| compound | symmetry | case | functional | remark | result |
|---|---|---|---|---|---|
| PtNi$_{2}$Al | I-4m2 | - | LDA | - | density of states within about 0.2 eV of the Fermi level 1.234 states/eV per atom; mean Fermi velocity 2.106 10⁵ m/s; largest spin moment on one atom 0.000 μB |
| Rh$_{2}$Ru | Immm | - | vdW-DF-cx | - | density of states within about 0.2 eV of the Fermi level 0.967 states/eV per atom; mean Fermi velocity 4.796 10⁵ m/s |
| MgNiPd$_{2}$ | P4/mmm | - | HSE06 | doubtful | density of states within about 0.2 eV of the Fermi level 0.494 states/eV per atom; mean Fermi velocity 4.555 10⁵ m/s |
| Ga3AlN3Sb | Cm | - | r2SCAN | - | density of states within about 0.2 eV of the Fermi level 0.027 states/eV per atom |
| Ti2Pt2Ni2InAl | P-4m2 | at 9 GPa | HSE06 | - | density of states within about 0.2 eV of the Fermi level 0.492 states/eV per atom |
| Nb$_{3}$In | Pm-3n | under biaxial strain of +1% in the (110) plane | LDA | - | density of states within about 0.2 eV of the Fermi level 1.467 states/eV per atom; mean in-plane stress, positive in tension 0.736 GPa |
| ordered Mg$_{0.5}$Hg$_{0.5}$MoN$_{2}$ | P-3m1 | - | HSE06 | - | density of states within about 0.2 eV of the Fermi level 0.254 states/eV per atom |
| TiSi | Cmcm | - | PBEsol | - | density of states within about 0.2 eV of the Fermi level 0.376 states/eV per atom; mean Fermi velocity 3.371 10⁵ m/s; Drude plasma energy (mean over directions) 3.060 eV; resistivity times mean free path, ρλ (mean over directions) 22.57 10⁻¹⁶ Ω m² |